compound  space group  case  method  remark  result
baddeleyite (ZrO2)  -  Ti-F pair (Ti_Zr–F_O), most stable configuration of each charge state  HSE06  not checked against measurements  charge-state transition level (0/−) referenced to the VBM 4.86 eV; pressure coefficient of the (0/-1) charge transition level with respect to the valence band edge 23 meV/GPa; pressure coefficient of EC − ε(0/-1) -26 meV/GPa
galena (PbS)  Fm-3m  interstitial Li  DD-RSH-CAM + a hydrogenic model with r²SCAN's band mass  a lower state may be missing; spin-orbit coupling matters here, and is left out; this method missed its lab check  charge-state transition level (+/0) referenced to the VBM 0.59 eV; charge-state transition level (+/0) under the CBM 0.00 eV